With DFT (PBE), we obtain for orthorhombic HfTiNbN3 (Imm2) (remark: doubtful: it includes the strain energy of another functional's geometry) a formation energy of -1.48 eV/atom.